Calculated properties

When a C atom (bonded to 2 H, C and S) of intact adsorbed EtSH on bare NiSi(010), in the setting Pnma, whose b is the shortest axis (coverage 0.89 per nm²) is calculated with RPBE ΔSCF on r2SCAN+rVV10 geometries (remark: its lab check passed, but had no case like this; the thin slab distorts; the surface is metastable, as it has a lower form; at best metastable, as a reacted form is lower), the binding energy E_b of the carbon 1s level with respect to the Fermi energy after calibration to one experimental line is 285.52 eV.

We ran HSE06 on r2SCAN+rVV10 geometries on α-PbO2-type TiO2 with 1 S for O in 8 formula units (stress-free, space group P1) (remark: not checked against measurements; functionals give different forms of the α-PbO2-type cell; the α-PbO2-type cell's phonons weren't tested) and found that its computed E_g is 3.16 eV.

When the reaction B-N + H2O → B-OH + H-N of one molecule with one B-N bond in amorphous SiBCN with 8% H (modelled as Si28B24N54C8H10) (at one 1.45 Å bond picked for a low transition state, with the attacked B bonded to 3 N, and the leaving N to 1 H and 2 B at angles of 104° and 118° to the bond, at the transition state) is calculated with r2SCAN+rVV10 (remark: the glass is a bond-switching model; the attacked bond doesn't fully break), the partial charge of the attacked boron from Bader analysis is 2.29 e, the AIM charge on the departing nitrogen atom is -1.90 e, the net Bader charge on the reacting molecule's O is -1.33 e and the Bader effective charge of the H atom that undergoes transfer is 0.59 e.

We ran r2SCAN with HSE06 band edges on Cl(As) in zinc-blende aluminum arsenide (F-43m, No. 216) (Δμ_i = 0 for all elements, relative to the elemental phases) (remark: not checked against measurements) and found that its defect formation energy with E_F halfway between the VBM and CBM is 0.94 eV and its most stable charge state with the Fermi level at midgap is 2 e.

We ran r2SCAN+rVV10 on the reaction GeCl2(g) → GeCl2* (addition to dangling bonds; the Ge atom bridges the two sites) at the two atoms of one dimer (bare Ge and bare Ge) on otherwise Cl-covered Si(001) with a (2×1) reconstruction (2.36 nm² surface cell) (remark: one of the step's bonds has already formed) and found that its ΔZPE_ads before reaction is 0.03 eV.

We ran optB88-vdW//rev-vdW-DF2 on CH3Cl adsorbed on the Al/Sc-terminated Al3Sc(111) surface (remark: the same calculation in rev-vdW-DF2 missed its lab check on binding energies) and found that its ΔG_ads (harmonic approximation, 200 °C, 10 Pa) is 0.44 eV, its ΔG_ads (harmonic approximation, 300 °C, 10 Pa) is 0.65 eV and its ΔG_ads (harmonic approximation, 400 °C, 10 Pa) is 0.85 eV.

We ran ωB97X-D3(BJ) on gaseous CH3CH2SSiH2NHSiH2NH2 and found that its μ_tot is 1.33 D.

We ran HSE06 on r2SCAN+rVV10 geometries on Hf0.5Zr0.5O2 + 6.25 at.% Gd (cation basis), orthorhombic Pbca, antipolar, with 1.56% of O sites empty to balance the dopant charge (0% biaxial strain relative to the polar phase's (001) plane, lowest-energy orientation for this phase, one Hf15Zr15Gd2O63 SQS cell) (remark: not checked against measurements; 4f levels left out) and found that its computed E_g (counting any defect levels) is 5.02 eV.

We ran rev-vdW-DF2 on a bilayer of PtSSe (S-Pt-Se from the bottom) on H-MoTe2 in AbA BcA stacking (stacking order: bottom → top, anions: uppercase, in-plane lattices: strained to match) (remark: not checked against measurements) and found that its VBM relative to the vacuum level above is -4.903 eV and its conduction band edge E_c relative to the vacuum level on the upper side is -4.331 eV.

When the polar Pca2₁ phase of HfO2 with 6.25 cat.% Y and compensating vacancies on 1.56% of O sites ((111) layer biaxially strained by 0%, one Hf30Y2O63 quasirandom cell, no configurational averaging) is calculated with r2SCAN+rVV10, the mean Born effective charge on Y atoms is 3.96 e, the mean Born effective charge on Hf atoms is 5.17 e and the mean Born effective charge on O atoms is -2.59 e.

We ran PBE0-D3(BJ)/SMD//B3LYP-D4 on the aqueous cleavage of the Si-O bond of Si(CH2SiH3)(OH)2-OSiH3 (a cluster model of a low-k film or a silane's monolayer) by acid hydrolysis with H3O⁺ (3 additional explicit water molecules, 1 M etchant, direct pathway without an adduct, not the lowest path found) (remark: this method missed its lab check; probably too high, as the hydronium must stay beside the bond) and found that its activation free energy at 25 °C (largest rise from the reactants or any earlier minimum) is 97.8 kJ mol⁻¹.

When the capture of a free electron by vapor-phase ZrCl(NH2)3 with dissociation to ZrCl(NH2)2⁻ + NH2 is calculated with r2SCAN-D4//ωB97X-D3(BJ) (remark: not checked against measurements), the thermochemical reaction threshold ΔE(0 K) is 3.76 eV.

We ran r2SCAN+rVV10 on r2SCAN geometries on cleavage through a sheet of La on Al sites in the (111) plane of aluminum (Al) (Fm-3m, No. 225) (3.63 La atoms/nm² (1 per 4 primitive surface cells), charge-neutral supercell, cleaved between atomic layers 2.30 Å apart) (remark: not checked against measurements; the guests by themselves already part the crystal) and found that its relaxed cleavage energy (sum over both faces) is 1.292 J/m².

We ran r2SCAN-D4//ωB97X-D3(BJ) on the TeOBr + Br⁻ channel of DEA to gaseous TeOBr2 (remark: not checked against measurements) and found that its thermochemical reaction threshold ΔE(0 K) is -1.18 eV.

We ran ωB97M-V//ωB97X-D3(BJ) on the gas-phase dissociation SiH(OMe)2⁻ → SiH(OMe) + OCH3⁻ (remark: not checked against measurements) and found that its ΔE_diss(0 K) is 3.05 eV.

When 4H-SiC (P63mc) with a substitutional In concentration of 1.0×10²¹/cm³ (2.08% of C lattice sites) (periodically repeated neutral dopants, h site coordinated by 4 Si, r2SCAN lattice constants of the pristine host, site symmetry 3m, no SOC) is calculated with r2SCAN (remark: not checked against measurements; another form is close in energy, and other methods may prefer it), the computed mean energy of the second-lowest minority-spin In p level in the gap (above the valence band edge) is 1.71 eV, the computed bottom of the second-lowest minority-spin In p level in the gap (above the valence band edge) is 1.60 eV, the computed top of the second-lowest minority-spin In p level in the gap (above the valence band edge) is 1.79 eV, the filling of the second-lowest minority-spin In p level in the gap is 50 % and the share on In of the second-lowest minority-spin In p level in the gap is 32 %.

We ran RPBE at r2SCAN's lattice on O(Si) in diamond cubic silicon (defect charge -1, point group C2v) and found that its mean bond length d_O–Si from the defect O to its 2 nearest Si atoms (64-atom host supercell, 1×1×1 k-mesh) is 1.699 angstrom.

When F(O)-N(O) in cubic indium oxide (charge +1, spin 1/2, about C1 symmetry, nucleus: O with 4 In at 2.17 to 2.22 Å, 2.91 Å from the atom with the most spin) is calculated with r2SCAN on HSE06 geometries, the ¹⁷O C_Q is 1.89 MHz and the integrated spin magnetization in the atom's Voronoi volume is 0.043 electrons.

When an isolated neutral Ne–Mg atom pair (head-on impact, CM-frame energies, lowest electronic state obtained) is calculated with scalar-relativistic r2SCAN (remark: not checked against measurements), the classical turning point at 1000 eV is 0.3265 angstrom and the classical turning point at 3000 eV is 0.1945 angstrom.

When YAl2Ge2 (P-3m1, No. 164) (r2SCAN lattice parameters and atomic positions) is calculated with r2SCAN + SOC + Boltzmann transport with a constant mean free path (remark: the same calculation in r2SCAN missed its lab check; so anisotropic that a polycrystal's value can lie far from the mean), the ordinary Hall coefficient R_0 at 295 K in a weak field parallel to a (negative for electron-like carriers) is -7.38 ×10⁻¹⁰ m³/C, the low-field ordinary R_H (295 K, H ∥ c) is -1.33 ×10⁻¹⁰ m³/C and the orientationally averaged weak-field ordinary Hall coefficient at 295 K is -5.37 ×10⁻¹⁰ m³/C.

We ran ωB97M-V/SMD//B3LYP-D4 on aqueous hydrolysis of the silicon–nitrogen bond by H2O in silicon nitride modeled as the Si(NH2)3-NH2 cluster (microsolvated by 3 additional waters, in pure water, associative channel) (remark: this method missed its lab check; the change with temperature is unreliable; ωB97M-V's Si-N barriers are far below those from measured etch rates) and found that its activation free energy at 80 °C (largest rise from the reactants or any earlier minimum) is 83.5 kJ mol⁻¹, its log10 of the per-bond transition state theory rate in s⁻¹ at 80 °C in pure H2O is 0.5, its activation free energy at 160 °C (largest rise from the reactants or any earlier minimum) is 96.4 kJ mol⁻¹ and its log10 of the per-bond transition state theory rate in s⁻¹ at 160 °C in pure H2O is 1.3.

When Sn on Zn's site next to a vacancy of Zn in wurtzite ZnO (P63mc) (charge +2, spin 1, about Cs symmetry) is calculated with HSE06, the combined contribution of all oxygen atoms to the net spin magnetisation is 1.96 electrons, the combined contribution of all tin atoms to the net spin magnetisation is 0.00 electrons and the combined contribution of all zinc atoms to the net spin magnetisation is 0.04 electrons.

We ran r2SCAN on an O atom (neighbours Ga at 1.82 Å (which has 4 O), Zn at 1.98 Å (5 O), In at 2.26 Å (6 O), Zn at 2.29 Å (4 O); 3.9 Å from the defect) at interstitial H (charge -1; as H on metal; nearest metals Ga at 1.6 Å, Zn at 1.8 Å, Zn at 2.9 Å, Ga at 3.1 Å and Zn at 3.5 Å) in amorphous InGaZnO4 (remark: not checked against measurements; a learned potential made the glass; usually not the lowest form at this charge; includes a lasting rearrangement of the glass; without the cell's charged background, about 0.2 eV higher per unit of positive charge; with the core hole its sign may differ) and found that its initial-state O 1s core-level binding energy shift relative to the O average in the defect-free film is 0.29 eV and its initial-state O 1s core-level shift (CLS) from the same atom's binding energy in the pristine structure is 0.56 eV.

We ran RPBE ΔSCF on r2SCAN+rVV10 geometries on a C atom (bonded to H and 2 N; C-N 1.33 to 1.35 Å) of intact adsorbed 1,2,4-triazole on bare TiN(100) (coverage 0.86 per nm²) (remark: its lab check passed, but had no case like this) and found that its binding energy E_b of the carbon 1s level with respect to the Fermi energy after calibration to one experimental line is 286.37 eV.